Calculated properties

thermal ALD of NiSi2 on Si-terminated NiSi2(111) from Ni(iPr-dad)2, then Si2Cl6, then H2 (doses: 10 Pa for 2 s then 100 Pa for 10 s then 100 Pa for 10 s, with 5 s purges, iPr-dad: 1,4-diisopropyl-1,4-diazabutadiene) was studied in a mean-field microkinetic model on rev-vdW-DF2 (worse than guessing on published processes) (remark: this model missed its lab check; growth from the precursor alone may be false; the model has no sink for the precursor's carbon, so any that stays limits growth; no growth of NiSi2, with solid C favoured; that may be false, as this functional puts deposition too far uphill; not yet steady), where its net growth per cycle (GPC) of Ni at 300 °C equals 0.068 atoms/nm² and its net growth per cycle (GPC) of Si at 300 °C equals 0.038 atoms/nm².

Within a mean-field microkinetic model on r2SCAN+rVV10//rev-vdW-DF2 (worse than guessing on published processes), thermal ALD of NiSi on Ni/Si-terminated NiSi(111) from NiCl2, then SiH4 (doses: 10 Pa for 2 s then 100 Pa for 10 s, with 5 s purges) (remark: this model missed its lab check; growth from the precursor alone may be false; some by-products' volatility is assumed; no growth of NiSi, with solid NiCl2 favoured; that may be false, as this functional puts deposition too far uphill) is found to have a net growth per cycle (GPC) of Ni at 100 °C of 0.00 atoms/nm² and a net growth per cycle (GPC) of Si at 100 °C of 0.00 atoms/nm².

thermal ALD of Ni2Si on Ni-terminated δ-Ni2Si(100) (axes b < a < c) from Ni(Me-amd)2, then SiH3CH3 (doses: 10 Pa for 2 s then 100 Pa for 10 s, with 5 s purges, Me-amd: N,N'-dimethylacetamidinate) was studied in a mean-field microkinetic model on r2SCAN+rVV10//rev-vdW-DF2 (worse than guessing on published processes) (remark: this model missed its lab check; growth from the precursor alone may be false; the precursor already loosens a ligand as it lands; the model has no sink for the precursor's carbon, so any that stays limits growth; saturation is unsure, as dense layers rebuild the surface; unlimited, CVD-like growth from an endless supply of gas, with solid C favoured), where its net growth per cycle (GPC) of Ni at 300 °C equals 130000 atoms/nm² and its net growth per cycle (GPC) of Si at 300 °C equals 52000 atoms/nm².